DFT results

transition state of the gas-phase ligand exchange Cu(acac)2 + SiCl4 → Cu(acac)Cl + SiCl3OC(CH3)(CHC(CH3)(O)), doublet path, step 1 of 2; acac: acetylacetonate by ωB97X-D3(BJ) => Cu–O distance (bond broken in the reaction) 2.09 Å, MBO(Cu–O) for the bond broken during the reaction 0.55, Si–Cl distance (bond broken in the reaction) 2.16 Å, MBO(Si–Cl) for the bond broken during the reaction 0.90, Cu–Cl separation for the bond created by the reaction 2.34 Å, Mayer bond order of the new Cu–Cl bond made by the reaction 0.52